Formula	System	Method	Remark	Result
amorphous HfO2 with 6.7 OH per nm²	recoil ejection of Hf(OH) from the surface, 21.96 eV recoil of Hf(OH) as a whole along the outward surface normal, 5 Hf-O bonds to the surface, Hf 3.64 Å below the highest atom, 1.19 nm² cell, 0 K, single trajectory, departing fragment = kicked atoms plus any ligands still attached, minus any atoms that broke away	r2SCAN molecular dynamics	may be off, as the trajectory didn't conserve energy well; a learned potential made the glass	E⊥ of the departing fragment at 259.5 fs 2.32 eV
NH2/NH-terminated a-Si3N4, reconstructed, then dosed with HF at 6.9 nm⁻²	recoil ejection of SiF2 from the surface, 14.59 eV recoil of SiF2 as a whole along the outward surface normal, 2 Si-N bonds to the surface, Si 3.41 Å below the highest atom, 1.16 nm² cell, 0 K, single trajectory, departing fragment = kicked atoms plus any ligands still attached, minus any atoms that broke away	r2SCAN molecular dynamics	a learned potential made the glass	E⊥ of the departing fragment at 158.86 fs 0.52 eV; E⊥ of the departing fragment at 209.94 fs 0.26 eV
rearranged form of fluorinated wurtzite ZnO(10-10), with F	recoil ejection of Zn from the surface, kick along the outward normal to the Zn atom, which has 4 Zn-F and 1 Zn-O bonds to the surface and lies 1.34 Å below the highest atom, 1.34 nm² cell at 0 K, one trajectory after a recoil of 4.854 eV, the departing fragment being the kicked atoms with any ligands that hung on them, less any that have broken away	r2SCAN molecular dynamics	may be off, as the trajectory didn't conserve energy well	E⊥ of the departing fragment at 15.32 fs 3.56 eV; E⊥ of the departing fragment at 33 fs 2.35 eV; E⊥ of the departing fragment at 50.99 fs 1.81 eV; E⊥ of the departing fragment at 74.99 fs 1.15 eV; E⊥ of the departing fragment at 104.99 fs 0.80 eV; E⊥ of the departing fragment at 152.99 fs 0.25 eV
initially bare Mo(110), then modified (added H: 21.5 per nm²)	recoil ejection of MoH from the surface, kick along the outward normal to the group MoH as a whole with ligands that it shared with its neighbours, which has 10 Mo-Mo, 3 Mo-H and 1 H-Mo bonds to the surface and whose Mo lies 1.17 Å below the highest atom, 0.84 nm² cell at 0 K, one trajectory after a recoil of 10.29 eV, the departing fragment being the kicked atoms with any ligands that hung on them, less any that have broken away	r2SCAN molecular dynamics	-	E⊥ of the departing fragment at 13.2 fs 8.69 eV; E⊥ of the departing fragment at 23.99 fs 7.89 eV; E⊥ of the departing fragment at 36.86 fs 6.89 eV; E⊥ of the departing fragment at 52.11 fs 5.68 eV; E⊥ of the departing fragment at 67.51 fs 4.29 eV; E⊥ of the departing fragment at 87.31 fs 2.51 eV
Cu(100), with half a layer of Cl in fourfold hollows (c(2×2))	recoil ejection of Cu from the surface, kick along the outward normal to the Cu atom, which has 8 Cu-Cu and 2 Cu-Cl bonds to the surface and lies 1.66 Å below the highest atom, 1.01 nm² cell at 0 K, one trajectory after a recoil of 6.634 eV, the departing fragment being the kicked atoms with any ligands that hung on them, less any that have broken away	r2SCAN molecular dynamics	-	E⊥ of the departing fragment at 13.2 fs 5.96 eV; E⊥ of the departing fragment at 24.2 fs 4.84 eV; E⊥ of the departing fragment at 38.9 fs 4.09 eV; E⊥ of the departing fragment at 51.82 fs 3.85 eV; E⊥ of the departing fragment at 68.02 fs 3.37 eV; E⊥ of the departing fragment at 85.64 fs 2.69 eV
Br/Al(110) at a coverage of 2.2 atoms/nm²	recoil ejection of Br from the surface, kick along the outward normal to the Br atom, which has 1 Br-Al bond to the surface and is outermost, 0.90 nm² cell at 0 K, one trajectory after a recoil of 3.346 eV, the departing fragment being the kicked atoms with any ligands that hung on them, less any that have broken away	r2SCAN molecular dynamics	-	E⊥ of the departing fragment at 21.57 fs 2.54 eV; E⊥ of the departing fragment at 40.65 fs 1.72 eV; E⊥ of the departing fragment at 71.81 fs 0.69 eV; E⊥ of the departing fragment at 124.84 fs 0.87 eV; E⊥ of the departing fragment at 156 fs 0.75 eV; E⊥ of the departing fragment at 239.95 fs 0.47 eV
surface-fluorinated monoclinic ZrO2(-111) (F areal density 18.0 nm⁻²)	recoil ejection of ZrF from the surface, 15.45 eV recoil of ZrF as a whole along the outward surface normal, 3 Zr-O and 4 Zr-F bonds to the surface, Zr 1.80 Å below the highest atom, 1.33 nm² cell, 0 K, single trajectory, departing fragment = kicked atoms plus any ligands still attached, minus any atoms that broke away	r2SCAN molecular dynamics	-	E⊥ of the departing fragment at 10.01 fs 14.32 eV; E⊥ of the departing fragment at 21.14 fs 11.96 eV; E⊥ of the departing fragment at 33.34 fs 9.37 eV; E⊥ of the departing fragment at 46.36 fs 6.72 eV; E⊥ of the departing fragment at 60.92 fs 4.80 eV; E⊥ of the departing fragment at 78.3 fs 4.39 eV
TiN(100) in which 8.4 N per nm² have been replaced by O, from an initially bare slab	recoil ejection of TiO3 from the surface, Ti at z_top − 0.36 Å (z_top = highest atom), TiO3 kicked as one unit along the outward normal with its shared ligands, bonded to the surface via 2 Ti-N and 12 O-Ti, A = 0.71 nm², T = 0 K, 23.21 eV recoil, single trajectory, fragment = kicked atoms + ligands that went with them − any that came off	r2SCAN molecular dynamics	-	E⊥ of the departing fragment at 7.99 fs 21.06 eV; E⊥ of the departing fragment at 16.32 fs 17.73 eV; E⊥ of the departing fragment at 24.79 fs 14.17 eV; E⊥ of the departing fragment at 34.92 fs 10.23 eV; E⊥ of the departing fragment at 47.18 fs 6.95 eV; E⊥ of the departing fragment at 60.99 fs 4.84 eV